{"formula": "H–Si(100)(2×1) with one Si–H bond per dimer atom", "case": "C atom (in C4H10O2Sb; bonded to 3 H and C; one of 2 alike) of the adsorbed product of the step Si-H* + Sb(OEt)3 → Si-Sb(OEt)2* + EtOH, surface coverage 0.85 nm⁻²", "xc": "r2SCAN ΔSCF on r2SCAN+rVV10 geometries", "remark": "not checked against measurements; the product may have lower forms; less sure, as electrons probably drifted into a level that the hole pulls down", "core-level C 1s binding-energy shift (relative to C bonded to 3 H and C in gaseous Sb(OEt)3) [eV]": -1.01, "final-state (screening) part of the C 1s shift (relative to C bonded to 3 H and C in gaseous Sb(OEt)3) [eV]": -1.20}
{"formula": "MgO with a hydroxylated (111) face carrying bridging OH at an areal density of 13.1 nm⁻²", "case": "surface O atom (bonded to H and 2 Mg, and to Si of the adsorbate; donating an H bond to Cl; 0.3 Å above the adsorbate-free surface's top heavy atom; one of 2 alike) beside reacted SiH2Cl2 (split into SiH2 (on O) and 2 × Cl (with no bond to the surface)), surface coverage 1.09 nm⁻²", "xc": "PBEsol ΔSCF on r2SCAN+rVV10 geometries", "remark": "its lab check passed, but had no case like this; other products may be lower", "core-level O 1s binding energy (from the vacuum level of the adsorbate-free surface, calibrated to one measured line) [eV]": 534.97, "core-level O 1s binding-energy shift (relative to the substrate's own line) [eV]": 2.61}
{"formula": "wurtzite aluminum nitride", "case": "nearest-neighbor Mg_{Al}–V_{N} pair, charge -1, spin 1/2, about Cs symmetry, nucleus: Mg with 3 N at 2.03 to 2.07 Å, part of the defect, 3.0 Å from the atom with the most spin", "xc": "HSE06", "remark": "the isotropic part lacks core polarization", "isotropic ²⁵Mg hyperfine coupling a [MHz]": 0.52, "axial ²⁵Mg hyperfine coupling b (A∥ = a + 2b) [MHz]": -0.76}
{"formula": "α-cristobalite SiO2(101) with 4.9 single silanols per nm²", "case": "band of the O-H stretch of OH bonded to Si (2 modes per cell) at the reacting site after the step Ga-O-H* + HfCl4 → Ga-O-HfCl3* + HCl (earlier: GaMe3 binds at O-H and loses Me as CH4, then H2O replaces the grafted group's Me with OH, releasing CH4 (twice)), 1.6 nm² cell", "xc": "r2SCAN+rVV10", "remark": "such values missed their lab check in r2SCAN+rVV10; the product may have lower forms", "harmonic wavenumber of the band's lowest mode [cm-1]": 3808, "harmonic wavenumber of the band's highest mode [cm-1]": 3818, "harmonic wavenumber (as seen by a field normal to the surface) [cm-1]": 3816, "harmonic wavenumber (as seen by a field parallel to the surface) [cm-1]": 3810}
{"formula": "β-silicon carbide", "case": "vanadium-on-C substitution, defect charge +1, 2S = 2, off-center V (vacancy-interstitial-like geometry), n_def = 1×10²⁰ cm⁻³, phonon-carrier scattering not included", "xc": "HSE06 (partly with r2SCAN force constants) + T-matrix and Boltzmann transport", "remark": "the same calculation in r2SCAN missed its lab check on dopants that give free carriers; leaves out scattering by the defect's spin or reorientation", "mean phonon-defect scattering rate from the mass change alone (2 THz) [ns⁻¹]": 0.14, "mean phonon-defect scattering rate from the mass change alone (3 THz) [ns⁻¹]": 0.83, "mean phonon-defect scattering rate from the mass change alone (4 THz) [ns⁻¹]": 3.4, "mean phonon-defect scattering rate from the mass change alone (6 THz) [ns⁻¹]": 40, "mean phonon-defect scattering rate from the mass change alone (8 THz) [ns⁻¹]": 110, "mean phonon-defect scattering rate from the mass change alone (12 THz) [ns⁻¹]": 40}
{"formula": "tetragonal strontium titanate", "case": "point defect Cu_{Ti}, net magnetization 0 μB (q = +1), 1 μB (q = 0)", "xc": "r2SCAN", "remark": "depends on the cell's size; the host itself traps this carrier about as well; may include a distortion of the host itself; this method missed its lab check", "transition level above valence band (+1/0) [eV]": 0.55, "transition level below conduction band (+1/0) [eV]": 1.75}
{"formula": "a Se vacancy near the interface of h-BN on monolayer WSe2", "case": "1.6 Å into the monolayer WSe2 from interface 1", "xc": "HISS", "remark": "one site in one model; one charge is only metastable; includes a wider rearrangement of the stack; the same calculation in HSE06 missed its lab check", "transition level above valence band of monolayer WSe2 (-1/-2) [eV]": 2.11}
{"formula": "zinc blende gallium arsenide", "case": "point defect Mo_{Ga}, charge -1, atom: Mo with 4 As at 2.43 to 2.44 Å, part of the defect", "xc": "HSE06 ΔSCF on r2SCAN geometries", "remark": "such values missed their lab check, which had only other elements; one k-point can split like atoms by about 0.3 eV", "core-level Mo 3d binding-energy shift (relative to interstitial Mo at charge 0) [eV]": -0.21}